Simulation summary

r2SCAN on HSE06 geometries predicts that Cu_i-B_Si in alpha-quartz silicon dioxide (P3221, trigonal) (charge -1, spin 1/2, about C2 symmetry, nucleus: Cu with 2 O at 2.07 Å and 1 Si at 2.34 Å, part of the defect and with the most spin) (remark: not checked against measurements; this charge is never the stable one) has a nuclear quadrupole coupling constant e²qQ/h of ⁶³Cu of -28.2 MHz.